Simulation summary

compound; space group; case; method; remark; result
FeCo3; Pmmm; -1% uniaxial strain along [010]; PBEsol; -; "lattice constant a 2.478 Å; lattice constant b 3.440 Å; lattice constant c 4.953 Å; density 9.150 g/cm³; mean distance to the nearest neighbour 2.443 Å; shortest distance from Fe to its first shell of neighbours 2.467 Å"
Ge9Si; R3m; -0.5% biaxial strain in the (0001) plane; GFN1-xTB (tight binding); -; "energy relative to the unstrained cell 0.540 meV/atom; mean in-plane stress, positive in tension -0.710 GPa"
TiSnS4; Pc; +2.4% biaxial strain in the (001) plane, other dimensions held; HSE06; doubtful: the k-points may have missed a band edge, or a crossing of bands; computed band gap 0.6 eV
cubic BaTiO3; Pm-3m; +2% uniaxial strain along [001], other dimensions held; PBEsol+U; doubtful; hole mass (harmonic mean over directions) 1.087 m_e